Q: What does GW (G0W0 from PBE) give for trigonal AlYO3 (space group P3m1, No. 156)?
A: The calculated band gap is 4.45 eV.

Q: What does HSE06@PBE give for trigonal CdZn3SeTe3 (space group P3m1, No. 156)?
A: The calculated band gap is 1.00 eV.